{"compound": "Cu", "space_group": "Fm-3m", "system": "ordered Os-for-Cu substitution (1 per 16 Cu sites), charge-neutral Cu15Os supercell (Im-3m) under uniaxial tensile stress along [110]", "method": "DFT (r2SCAN)", "remark": "not checked against measurements; run without spin, though a magnetic state lies lower at the highest stress; earlier instabilities weren't tested", "ideal tensile strength (first peak of the true stress) [GPa]": 5.11, "engineering tensile strain at the peak stress [%]": 6.7, "change in the ideal tensile strength from the pure host's [%]": -5.9}